Calculated properties

## Hg3Ag [Pmm2, #25], on the lattice of Au3Ag
LDA results
density of states within about 0.2 eV of the Fermi level: 0.225 states/eV per atom

## tin carbide [P-4m2, #115]
SCAN+rVV10 results
density of states within about 0.2 eV of the Fermi level: 0.312 states/eV per atom